Computed values

[DFT (PBE)] Ag₃Cu₃Sn₂ (Pm), +2% uniaxial strain along [001]: mean atomic volume = 17.2 Å³/atom